DFT results

crystal	system	theory	result
the product complex of the gas-phase protolysis Ru(Me-amd)2(CO)2 + CH3CH(CH3)OH → Ru(CH3CH(CH3)O)(Me-amd)(CO)2 + HMe-amd	singlet; HMe-amd: N,N'-dimethylacetamidine, Me-amd: N,N'-dimethylacetamidinate	ωB97X-D3(BJ)	length of the Ru–N bond that is cleaved in the reaction 2.15 angstrom; Mayer bond order of the Ru–N bond broken in the reaction 0.43; length of the H–O bond that is cleaved in the reaction 1.57 angstrom; Mayer bond order of the H–O bond broken in the reaction 0.19; Ru-O internuclear distance for the bond formed in going from reactants to products 2.09 angstrom; Mayer bond order of the Ru–O bond formed in the reaction 0.53
gas-phase reaction Ru(cyclo[CHCHCHCHN])(EtCp) + Si(OH)3(Si(OH)3) → Ru(Si(OH)3)(EtCp) + Si(OH)3(cyclo[NCHCHCHCH])	second reactant: a molecular model of an oxygen vacancy, which is an Si-Si bond; surface modeled: silica	ωB97X-D3(BJ)	R_Ru–N (reacting bond in reactant 1) 2.18 angstrom; Ru–N Mayer bond order in the first reactant (reacting bond) 0.42; q(Ru) (Hirshfeld, reactant 1) 0.31 e; reactive silicon–silicon bond length in the second reactant 2.32 angstrom; Mayer bond order of the reacting Si–Si bond in the second reactant 0.88; Hirshfeld stockholder charge on the Si atom where the second reactant reacts 0.42 e